BP (P-6m2) (+1% biaxial strain in the (0001) plane) was studied in rev-vdW-DF2 (remark: doubtful: the k-points may have missed a band edge, or a crossing of bands), where its direction-averaged hole mass mh (harmonic mean) equals 0.382 m₀.

Within rev-vdW-DF2, trigonal Sn₃Ge₂C (#156) (-3.6% (0001) biaxial strain) is found to have an average volume per atom of 22.0 Å3/atom.

Within GGA-PBE, CoFeNi6 (Fm-3m) is found to have a N(E) within ~0.2 eV of EF of 1.146 states/eV per atom, a spin polarization near the Fermi level of -76.34 % and a largest local magnetic moment (spin contribution) of 2.903 μ_B.

monoclinic LaScTa₂O₈ (#3) was studied in MACE-MPA-0 (machine-learned potential), where its average volume per atom equals 13.2 Å3/atom.